DFT results

[HSEsol] In2 Mg6 N1 (1 1 1) surface [Fm3̄m, cubic], 15.3 Å thick layer (remark: doubtful: it includes the strain energy of another functional's geometry): surface formation energy = 0.67 J m⁻²
[DFT-r2SCAN] Ba1 O3 Ti1 (0 0 1) surface [C2/m, monoclinic], 12.1 Å thick layer: surface formation energy = 0.73 J m⁻²
[DFT-HSE06] CrGeO4 [I41md], (110) surface, 6.6 Å film (remark: doubtful: the run may have ended in a false, metastable or unconverged electronic or spin state): electron work function = 7.76 eV
[MEAM (force field)] PtNi5 [P4/mmm], (110) surface, 5.5 Å film: surface formation energy = 1.89 J m⁻²
[PBEsol+DMFT] Mn2PtNi9 [Cmmm]: long-time d-shell moment in the paramagnet (maximum over sites) = 3.566 μB, maximum instantaneous local moment of a d shell = 3.721 μB
[DFT-PBEsol] Ag2 Mg1 S4 Si1 (1 0 0) surface [I4̄2m, tetragonal], 11.0 Å thick layer: electron affinity = 4.77 eV
[DFT-HSE06] Bi2 Nb4 Si1, film, in (100) orientation,, around 10 Å in thickness, indices relative to the ordered structure's axes: electron work function = 4.33 eV
[HISS] Zr2ZnIn [P4/mmm]: electronic DOS in a window of about ±0.4 eV centered on the Fermi energy = 0.669 states/eV per atom